Computed values

Formula  Case  Theory  Remark  ¹⁷O quadrupolar coupling constant C_Q [MHz]
low-density a-InGaZnO₄ (ρ = 5.24 g/cm³)  O atom (bonded to 2 Ga and 1 Zn at 1.80 to 1.95 Å), quenched, defect-free, sample ID 3  r²SCAN with semicore states  such values missed their lab check; a learned potential made the glass  5.11